We ran r2SCAN + SOC on hole transport in BWO (Cmc21) and found that its (PF/τ)_max (300 K) is 17 ×10¹⁰ W/(m K² s), its (PF/τ)_max (600 K) is 34 ×10¹⁰ W/(m K² s) and its (PF/τ)_max (900 K) is 39 ×10¹⁰ W/(m K² s). When SnGeTe2 (R3m) is calculated with r2SCAN and r2SCAN+rVV10, the static dielectric constant ε0 is 27.5.